DFT results

Y3CuTe5 (Cmcm), (021) surface
functional: r²SCAN
surface energy per unit area: 0.43 J m-2

GeNb2O7 (P1, #1)
functional: r2SCAN+rVV10
volume: 11.0 Å³/atom

HgGa2S2 (P63/mmc, #194)
functional: r2SCAN+rVV10
volume: 23.5 Å³/atom

AlPO4 (C2/m, #12)
functional: r²SCAN
modulus of elasticity in shear: 93 GPa
Young's modulus: 239 GPa
lab value: AlPO4 (α-quartz type, P3121): shear modulus = 33.02 GPa (298 K, Hill average from single-crystal constants, ultrasonic pulse)

cubic Mg2Ge
functional: r²SCAN
relative total energy ΔE of the rutile structure: 210 meV/atom

SbB2O3F3 (P-1, #2)
functional: HSE06
computed Eg^dir: 6.17 eV

(210) Ta6IrAu surface (Pm-3, #200)
functional: r²SCAN
work function: 4.33 eV

(051) BaCdAs2 surface (Imm2, #44)
functional: r²SCAN
surface energy per unit area: 0.52 J m-2